Relaxed structures from a DFT study of the aqueous cleavage of the Si-H bond of SiH(SiH3)2-H (a cluster model of silicon) by water; 6 further explicit waters

They can include metastable forms and fragments. Learned potentials proposed many of the starting structures.

The reactants' complex (22 H, 7 O and 3 Si atoms, singlet), relaxed in B3LYP-D4 in a continuum of water:
32
pbc="F F F"
Si -2.59 0.998 -1.574
Si -0.622 -0.134 -2.173
Si -1.091 -2.398 -2.581
H -0.068 0.481 -3.412
O -0.788 1.307 1.74
O 2.825 -0.415 1.368
O 1.315 0.707 3.415
O -1.193 -1.387 1.377
O 1.163 -2.456 0.491
O 0.556 2.938 0.063
O 2.871 1.592 -0.455
H -3.55 0.956 -2.71
H -2.323 2.423 -1.243
H -3.23 0.349 -0.401
H 0.397 -0.009 -1.104
H -1.743 -3.015 -1.396
H -2.021 -2.517 -3.736
H 0.144 -3.163 -2.896
H -1.541 1.807 2.089
H -0.347 1.908 1.081
H 2.321 -0.042 2.13
H 2.269 -1.164 1.048
H 1.032 0.048 4.066
H 0.5 0.928 2.902
H -1.961 -1.535 0.805
H -1.099 -0.406 1.44
H 1.29 -3.275 0.992
H 0.284 -2.109 0.786
H 1.391 2.459 -0.18
H 0.106 3.112 -0.777
H 2.861 0.826 0.181
H 2.844 1.188 -1.335

The products' complex (22 H, 7 O and 3 Si atoms, singlet), relaxed in B3LYP-D4 in a continuum of water:
32
pbc="F F F"
Si -0.903 -0.042 3.543
Si -0.94 1.281 1.597
Si -3.123 1.593 0.792
H 1.625 2.735 -0.509
O 1.541 -3.025 0.49
O -0.912 -2.125 -0.331
O -0.11 0.505 0.373
O 2.804 0.2 -2.107
O -0.84 -1.687 -3.09
O 2.335 -0.377 0.565
O 0.104 0.792 -2.333
H 0.496 -0.305 3.977
H -1.621 0.642 4.651
H -1.565 -1.348 3.285
H -0.318 2.603 1.893
H -3.764 0.277 0.527
H -3.938 2.325 1.797
H -3.113 2.374 -0.474
H 1.438 -3.45 1.355
H 0.62 -2.796 0.203
H 1.893 3.447 -0.502
H -0.912 -2.09 -1.316
H -0.734 -1.197 -0.07
H 0.849 0.206 0.518
H 3.355 0.983 -2.253
H 1.882 0.497 -2.29
H -0.505 -0.771 -2.937
H -0.113 -2.148 -3.536
H 2.154 -1.348 0.585
H 2.619 -0.189 -0.362
H -0.081 0.804 -1.362
H -0.222 1.636 -2.68

An intermediate (22 H, 7 O and 3 Si atoms, singlet), relaxed in B3LYP-D4 in a continuum of water:
32
pbc="F F F"
Si -0.654 -0.406 -2.749
Si -0.854 0.773 -0.732
Si -2.013 2.813 -0.757
H -2.331 0.104 -0.649
O -0.057 -3.221 0.569
O 0.88 1.52 -0.735
O 2.729 -0.35 -0.686
O 1.301 0.014 3.029
O 1.92 -1.747 1.274
O -2.543 -2.141 0.529
O 1.525 2.356 1.719
H -1.824 -0.11 -3.628
H 0.571 -0.151 -3.566
H -0.686 -1.878 -2.497
H -0.477 0.12 0.553
H -1.205 4.049 -0.988
H -3.066 2.786 -1.815
H -2.729 3.02 0.537
H -0.119 -3.999 1.144
H 1.096 -2.3 1.011
H 2.714 -0.822 -1.533
H 1.041 2.161 -1.445
H -2.498 -1.265 0.067
H 2.043 0.386 -0.768
H 1.937 0.026 3.761
H 1.378 0.908 2.591
H 2.245 -1.214 0.445
H 1.658 -1.059 1.993
H -0.969 -2.824 0.557
H -3.157 -2.669 -0.006
H 0.864 3.009 1.992
H 1.279 2.112 0.78
